When BaPtIn4 (Cmcm, #63) is calculated with DFT (r2SCAN), the real part of the dielectric constant at a wavelength of 633 nm is -14 and the imaginary permittivity ε″ at 633 nm is 18.

We ran DFT (r2SCAN) on Ba3Pt8Cu (R3m, #160) and found that its real part of the dielectric constant at a wavelength of 633 nm is -1.4 and its imaginary permittivity ε″ at 633 nm is 23.